Computed values

compound	space group	theory	formation enthalpy [eV/atom]
NaBa3Ti5Ta3O21	Cmc21	r²SCAN	-3.3